Q: What does r2SCAN meta-GGA give for Ba2CaMnSe4 (P21/m)?
A: The max. atomic moment is 4.17 Bohr magnetons, the μ0M is 0.00 T and the FM stabilisation energy against the most favourable competing order is -43 meV per magnetic atom.

Task: estimate the r²SCAN+rVV10 result for CuSrAsF7 (Pc, monoclinic).
Answer: max. atomic moment 0.73 Bohr magnetons, μ0M 0.00 T and FM stabilisation energy against the most favourable competing order -10 meV per magnetic atom

Task: estimate the r²SCAN+U+rVV10 result for Fe3O3(OH)3·H2O (P1, triclinic).
Answer: max. atomic moment 3.93 Bohr magnetons, μ0M 0.00 T and FM stabilisation energy against the most favourable competing order -166 meV per magnetic atom

Task: estimate the r2SCAN meta-GGA result for GaMn8Ti7 (Pm-3m, cubic).
Answer: max. atomic moment 2.45 Bohr magnetons, μ0M 0.52 T and absolute DOS spin polarization at EF 43 %

Task: estimate the r²SCAN+rVV10 result for Mo2ZrO7 (C2/c, monoclinic) (remark: the magnetic order is undecided).
Answer: max. atomic moment 0.27 Bohr magnetons, μ0M 0.00 T, absolute DOS spin polarization at EF 0.00 % and FM stabilisation energy against the most favourable competing order -3 meV per magnetic atom

Task: estimate the r²SCAN+U result for VIrO3 (R3c, rhombohedral).
Answer: max. atomic moment 1.57 Bohr magnetons, μ0M 0.44 T and FM stabilisation energy against the most favourable competing order 2 meV per magnetic atom

Task: estimate the r²SCAN+U result for Co3(AsO4)2 (P-1).
Answer: max. atomic moment 2.58 Bohr magnetons, μ0M 0.00 T and FM stabilisation energy against the most favourable competing order -11 meV per magnetic atom

Q: What does BEEF-vdW give for In2Pd2Co2Zr3Sb (I-4m2, tetragonal) (remark: the magnetic order is undecided)?
A: The max. atomic moment is 1.38 Bohr magnetons, the μ0M is 0.14 T, the absolute DOS spin polarization at EF is 10 % and the FM stabilisation energy against the most favourable competing order is 4 meV per magnetic atom.

Task: estimate the r²SCAN+U+rVV10 result for Bi2Fe2O5 (P-3).
Answer: max. atomic moment 3.90 Bohr magnetons, μ0M 0.00 T, absolute DOS spin polarization at EF 0.00 % and FM stabilisation energy against the most favourable competing order -142 meV per magnetic atom

Q: What does r²SCAN+rVV10 give for ReHgCl6 (P-31c, trigonal)?
A: The max. atomic moment is 1.75 Bohr magnetons, the μ0M is 0.00 T and the FM stabilisation energy against the most favourable competing order is -43 meV per magnetic atom.

Q: What does r²SCAN+rVV10 give for MnGeS3 (P-4, tetragonal)?
A: The max. atomic moment is 4.10 Bohr magnetons, the μ0M is 0.00 T and the FM stabilisation energy against the most favourable competing order is -123 meV per magnetic atom.

Q: What does revTPSS give for Co2Fe (Immm, orthorhombic)?
A: The max. atomic moment is 2.56 Bohr magnetons, the μ0M is 2.13 T, the absolute DOS spin polarization at EF is 64 % and the FM stabilisation energy against the most favourable competing order is 94 meV per magnetic atom.

Task: estimate the r2SCAN meta-GGA result for YFeInGaN4 (R3m).
Answer: max. atomic moment 3.43 Bohr magnetons, μ0M 0.00 T and FM stabilisation energy against the most favourable competing order -291 meV per magnetic atom

Q: What does r²SCANh give for tetragonal V2FeO4?
A: The max. atomic moment is 3.30 Bohr magnetons, the μ0M is 0.00 T and the FM stabilisation energy against the most favourable competing order is -51 meV per magnetic atom.
As measured, V2FeO4 (spinel, Fd-3m) has a saturation moment per atom of 0.151 μB (4 K).

Q: What does r²SCAN+U+rVV10 give for MoCoF7 (P2_1, monoclinic)?
A: The max. atomic moment is 2.65 Bohr magnetons, the μ0M is 0.00 T and the FM stabilisation energy against the most favourable competing order is -1 meV per magnetic atom.

Task: estimate the r2SCAN meta-GGA result for CrHf4C5 (I4/m, tetragonal).
Answer: max. atomic moment 2.18 Bohr magnetons, μ0M 0.00 T, absolute DOS spin polarization at EF 0.00 % and FM stabilisation energy against the most favourable competing order -38 meV per magnetic atom